First-principles data

- Ge(111) with one F on each top Ge atom, etch step (*Ge)3GeF + NH3(g) → (*Ge)3Ge(NH2) + HF(g) (NH3 replacing F), surface unit cell of 1.25 nm²: RPBE//r²SCAN+rVV10 (remark: r2SCAN+rVV10 missed its lab check on barriers; the saddle may be that of another motion) forward barrier measured from an intermediate 0.49 eV, energy of the TS referenced to the separated reactants 0.25 eV, reverse barrier from an intermediate 0.21 eV, overall activation barrier including product desorption (maximum energy increase from any state to a subsequent one) 0.55 eV
- amorphous Al2SiO5, reaction Al-O + HBr → Al-Br + H-O of one molecule with one Al-O bond, at one 2.09 Å bond picked for a low transition state, with the attacked Al bonded to 5 O, and the leaving O to 1 Si and 2 Al at angles of 92° and 132° to the bond: PBE0-D3(BJ) on r²SCAN+rVV10 geometries (remark: the same calculation in r2SCAN+rVV10 missed its lab check on reaction energies; a learned potential made the glass; the search is unsure in glasses with a metal) reaction energy relative to the gas-phase molecule and the pristine glass (negative = exothermic) -0.41 eV
- amorphous In-Zn oxide (In:Zn = 1:3), Zn atom (neighbours O at 1.83, 1.86 and 1.97 Å; nearest metal Zn at 2.91 Å; 2.24 Å from the defect) at an O vacancy (charge +2; the missing O was bonded to 1 In and 3 Zn; nearest metals Zn at 2.2 Å, Zn at 2.4 Å, Zn at 2.4 Å, In at 2.6 Å and Zn at 3.1 Å): DFT-r2SCAN (remark: not checked against measurements; a learned potential made the glass; without the cell's charged background, about 0.2 eV higher per unit of positive charge; with the core hole its sign may differ) initial-state Zn 1s core-level binding energy shift relative to the Zn average in the defect-free film 0.95 eV, initial-state Zn 1s core-level binding energy shift relative to the same atom in the defect-free structure 1.35 eV
- vacancy-compensated Sc-doped Pca2₁ ZrO2, Sc on 12.5% of cation sites and vacancies on 3.12% of O sites, Zr28Sc4O62 SQS (one configuration), (001) film, in-plane strain 0% biaxial, single domain, long axis labelled 1, polarization axis labelled 3 with its sense taken from the fluorite parent: r²SCAN+rVV10 (remark: not checked against measurements) e31 1.30 C m⁻², e32 -1.65 C m⁻², e15 0.10 C m⁻², e24 0.88 C m⁻²
- HfSiO4 (I41/amd), Al on Si's site next to N on O's site, charge +3, spin 1/2, about C1 symmetry, nucleus: O with 1 Si at 1.63 Å and 2 Hf at 2.11 to 2.33 Å, 2.85 Å from the atom with the most spin: r²SCAN on HSE06 geometries (remark: in a test radical the isotropic part was over 25% off the all-electron value) ¹⁷O Fermi contact term -4.75 MHz, A_dip(¹⁷O) (A∥ = A_iso + 2A_dip) -2.06 MHz
- gas-phase reaction Ni(CH2CHCH2)2 + SiH3N(CH3)2 → Ni(CH2CHCH2)(N(CH3)2) + SiH3CH2CHCH2: PW6B95-D3(BJ)//ωB97X-D3(BJ) (ωB97X-V for some structures) (remark: not checked against measurements) enthalpy of reaction at 298 K 113.8 kJ/mol
- amorphous SiO2 on amorphous InGaZnO4, Zn atom (bonded to 3 O at 1.90 to 2.07 Å and 1 N at 2.00 Å; bonded to the added N; 1.1 Å into the amorphous InGaZnO4 from the interface) at an O vacancy with added N (charge -1; at the interface) in a stack: PBEsol ΔSCF on HSE06 geometries (remark: atoms' shifts narrowly missed their lab check; one small model of the interface; includes a wider rearrangement of the stack) ΔE_B(Zn 2p) referenced to the average line position inside the a-InGaZnO4 layer without the defect -0.38 eV, initial-state part of ΔE_B(Zn 2p) w.r.t. the mean E_B of interior sites in amorphous InGaZnO4 with the defect absent -0.20 eV, screening contribution to the Zn 2p binding-energy shift with respect to the average inside the a-InGaZnO4 without the defect -0.18 eV
- HfZrO4 (Pc), interstitial O next to interstitial O, polar orthorhombic phase, Hf and Zr in alternate (001) planes, charge +2, at a 3-fold site of O, C1 symmetry: PBEsol at r²SCAN's lattice (remark: the structure may be metastable in r2SCAN) bond length O-O (the 3rd shortest at the defect, 96-site cell, one k-point) 1.474 Å, 2nd shortest defect O–O bond, 96-site supercell, one-k-point sampling 1.458 Å, shortest O–O bond length at the defect (96-site supercell, single k-point) 1.453 Å